Compound  Symmetry  System  Functional  Remark  Result
CaMgP$_{2}$Te$_{3}$Se$_{3}$  P1  -  MACE-MPA-0+D3(BJ) (machine-learned potential)  -  volume 27.5 Å³ per atom
aluminum tetraoxycarbide (Al$_{4}$CO$_{4}$)  Cmc2$_{1}$  Nb at the Al position (site 3 of 3), x_Nb = 6.25%  HSE06  -  lattice constant a 5.799 Å; lattice constant b 8.553 Å; lattice constant c 9.200 Å; mean distance from the doped site to its 4 nearest neighbours 2.050 Å; change in volume per atom 2.303 %
Nb2Ru3In  P4/mmm  -  PBEsol  -  density of states within about 0.4 eV of the Fermi level 0.875 states/eV per atom
ordered Ta$_{0.75}$Nb$_{0.25}$NO  C2  -  RPA@r2SCAN  -  energy of mixing from TaNO and NbNO in the I41md structure 0.810 meV/atom
HfZr$_{2}$Rh$_{3}$  Immm  (010) facet, 8.7 Å thick layer  r2SCAN+SOC  -  theoretical band gap 0.00 eV
ordered Cd$_{0.6}$Zn$_{0.4}$Se$_{0.2}$Te$_{0.8}$  I$\bar{4}$m2  -  PBEsol  -  energy of formation -0.41 eV per atom
RuCoPbO$_{6}$  P312  -  PBEsol  -  density of states within about 0.4 eV of the Fermi level 0.557 states/eV per atom; spin polarisation near the Fermi level 12.34 %; largest spin moment on one atom 0.538 μB
CaAu$_{2}$Ge$_{2}$  I4/mmm  neutral H at an interstitial site, relative to the pure elements, supercell of 25 atoms  HSE06  doubtful: it includes the strain energy of another functional's geometry  defect formation energy 0.80 eV
Y10Ga3Sb3  P-62m  neutral H interstitial, 32-atom cell  r2SCAN  -  largest shift of a host atom 0.066 Å
MgNi$_{2}$In$_{4}$  R$\bar{3}$m  (10$\bar{1}$1) facet, 11.1 Å thick layer  r2SCAN+rVV10  -  surface energy 1.08 J/m²
TaW3S3Se5  Pm  neutral S vacancy (site 1 of 3), 24-atom cell, from the pure elements  LDA  doubtful: it includes the strain energy of another functional's geometry  defect formation energy 3.74 eV
ordered CdSe$_{0.5}$Te$_{0.5}$  Pmn2$_{1}$  -  r2SCAN  -  energy of formation -0.65 eV per atom